Calculated properties

optB88-vdW on rev-vdW-DF2 geometries gives an ordered monolayer of the alkyne C6H10 (R-C≡CH → RCC* + ½ H2, R = butyl) on pristine Cu(111) (coverage 3.64 molecules nm⁻², 1 per surface cell) (remark: not checked against measurements; noisy by about 0.05 eV) a bare-surface work function Φ0 of 5.08 eV.